DFT results

Within r2SCAN, PdGd₄Te₄ (space group R3m, #160) is found to have a volume of 29 Å³/atom.
Fe₅Cu₃S₉ (space group P1, #1) was studied in r2SCAN, where its volume equals 19 Å³/atom.
Bi2O3 (space group Cmc21) was studied in optB86b-vdW, where its energy of formation equals -1.2 eV/atom. Measurements on Bi2O3 (monoclinic, P21/c) find a formation enthalpy of -574 kJ/mol, or -1.19 eV/atom (298 K).
Within PBE, BiGaO3 (space group Pcca) is found to have a calculated least direct gap of 1.95 eV.
CoFeF6 (space group P21/c) was studied in r²SCAN linear response, Monte Carlo, where its Néel temperature by linear response equals 446 K.
Within r²SCAN+rVV10, In₂SiSe₄ (space group I222, #23) is found to have a net moment of 0.0 μB/atom.
CoZr₂P (space group P2₁/m, #11) was studied in r2SCAN, where its largest atomic moment equals 0.83 μB, its magnetisation equals 0.00 T, its size of the spin polarisation at Fermi level equals 0.0 % and its lead of parallel spins over the best other order equals -12 meV per magnetic atom.
CoAl2O4 (space group Fd-3m) was studied in PBE, where its density equals 4.31 g/cm³, its energy above competing phases equals 42 meV/atom and its cohesive energy equals 5.82 eV/atom. Measurements on CoAl2O4 (Fd-3m) find a density of 4.5 g/cm³ (spinel, X-ray density).